Q: What does PBE+D3(BJ) give for substitutional Si on the P site in Pd3P2S8 (P-3m1, trigonal) (1 in every 4 substituted) (remark: doubtful: the moment doesn't fit the electron count, so bands are partly filled on this k-mesh)?
A: The total spin moment per cell is 0.556 μ_B and the largest atomic spin magnetic moment is 0.091 μ_B.